First-principles data

[PBE+D3(BJ)] TiPt2Se6 in P-3m1, +2.4% uniaxial strain along [1-100]: V/N = 21 A^3/atom
[PW91] SiSn in F-43m: V/N = 28 A^3/atom
[PET-OMat-S (machine-learned potential)] As1 B1 Ga1 Sb1 in No. 160: Voigt–Reuss–Hill shear modulus = 48.09 GPa, VRH-averaged elastic modulus E = 118.6 GPa, elastic stiffness coefficient c11 = 141.9 GPa, elastic stiffness coefficient c12 = 40.85 GPa, elastic stiffness coefficient c13 = 34.05 GPa, elastic stiffness coefficient c33 = 165.4 GPa
[DFT (PBEsol)] Fe-Pt-Cu compound FePt2Cu in No. 47, +2% axial strain in the [010] direction: lattice constant a = 3.539 Å, b-axis lattice constant = 3.951 Å, lattice constant c = 3.877 Å, volumetric mass density = 15.61 g/cc, ⟨d_NN⟩ = 2.625 Å, minimum distance from Fe to its nearest neighbors = 2.625 Å [observed: unstrained FePt2Cu (tulameenite, P4/mmm): density = 14.9 g/cm³]
[MACE-MPA-0 (machine-learned potential)] titanium oxide (TiO) in No. 225: longitudinal wave speed c_L in a polycrystal = 7.541 km/s, v_t (polycrystal) = 3.593 km/s, Debye temperature from elastic constants = 564.9 K [observed: Debye temperature = 612 K (cubic)]
[RPBE] titanium niobium chloride (TiNbCl6) in No. 225: V/N = 29 A^3/atom
[DFT (r2SCAN)] scandium gallium oxide (ScGaO3) in No. 155, -1.2% equibiaxial strain in (0001): calculated minimum direct band gap = 4.941 eV
[DFT (PBEsol)] RuCo2NiSi8 in Cmmm, -1% biaxial strain in the (001) plane: lattice constant a = 7.536 Å, b-axis lattice constant = 10.89 Å, lattice constant c = 3.833 Å, volumetric mass density = 5.303 g/cc, ⟨d_NN⟩ = 2.309 Å, minimum distance from Co to its nearest neighbors = 2.276 Å
[DFT (PBEsol)] B1 Ca1 N1 Si1 in No. 129: V/N = 12 A^3/atom
[PET-OMat-S (machine-learned potential)] Co-Pt-Al compound CoPt3Al6 in No. 156: V/N = 16 A^3/atom
[DFT (PBE)] CuTlC2O6 in R-3: V/N = 12 A^3/atom
[DFT (PBEsol)] yttrium scandium indium nitride (Y3Sc2InN6) in No. 156: bulk modulus K = 183 GPa
[SevenNet-l3i5 (machine-learned potential)] Ge1 O4 Si1 in No. 65, -2.4% axial strain in the [100] direction: E_strain = 7.711 meV/atom, uniaxial stress (+ tensile, − compressive) = -11.99 GPa
[DFT (r2SCAN)] Th3Ge2 in P4/mbm, -1.5% biaxial strain in the (001) plane: lowest Γ-point phonon frequency excluding acoustic modes (imaginary reported as negative) = 63.35 cm^-1
[DFT (r2SCAN)] zincblende SnSb: formation enthalpy = 0.2 eV per atom
[WC] Pd-Pb compound Pd5Pb3 in No. 55: D(E) averaged from about 0.4 eV below to about 0.4 eV above E_F = 0.484 states/eV per atom
[PBE+D3(BJ)] zirconium selenide (ZrSe2) in No. 164: V/N = 24 A^3/atom
[PET-OMat-S (machine-learned potential)] MnPt2CoB2 in Cm: bulk modulus K = 156 GPa
[DFT (r2SCAN)] Al2 As1 Sb1 in No. 123, using the Al2PSb cell parameters: bulk modulus K = 93 GPa
[DFT (PBE)] Cl1 Cu1 Mg1 P1 in No. 123: D(E) averaged from about 0.2 eV below to about 0.2 eV above E_F = 0.682 states/eV per atom, average electron speed at the Fermi level = 3.719 10⁵ m/s
[DFT (PBEsol)] As1 Cl1 Li2 in No. 187, under 8 GPa: D(E) averaged from about 0.2 eV below to about 0.2 eV above E_F = 0.118 states/eV per atom
[HSEsol] P2Se3, sheet, +1% uniaxial strain in its plane, at right angles to a shortest lattice vector: calculated minimum direct band gap = 2.853 eV
[PET-OMat-S (machine-learned potential)] potassium lanthanum titanium oxide (KLaTi2O6) in No. 121, -1.5% equibiaxial strain in (001): V/N = 12 A^3/atom
[DFT-LDA] KLaZr2O6 in P4/mmm, at 10 GPa: calculated minimum direct band gap = 3.194 eV